[HSE06] half-Heusler HoPtBi, electron transport: peak relaxation-time-normalized power factor at 600 K with S at least 100 μV K⁻¹ in absolute value = 7.2 ×10¹⁰ W/(m K² s)
[r2SCAN + SOC] SiO2 (Cc), holes: (PF/τ)_max (300 K) = 20 ×10¹⁰ W/(m K² s), (PF/τ)_max (600 K) = 31 ×10¹⁰ W/(m K² s), (PF/τ)_max (900 K) = 33 ×10¹⁰ W/(m K² s)
[HSE06 + SOC] ordered BaSe0.25S0.75 (Cmmm, #65), electron transport: (PF/τ)_max (300 K) = 10 ×10¹⁰ W/(m K² s), (PF/τ)_max (600 K) = 29 ×10¹⁰ W/(m K² s), (PF/τ)_max (900 K) = 53 ×10¹⁰ W/(m K² s)
[HSE06 + SOC] Rb2Zn3S4 (Ibam, #72), holes: (PF/τ)_max (300 K) = 19 ×10¹⁰ W/(m K² s), (PF/τ)_max (600 K) = 37 ×10¹⁰ W/(m K² s), (PF/τ)_max (900 K) = 45 ×10¹⁰ W/(m K² s)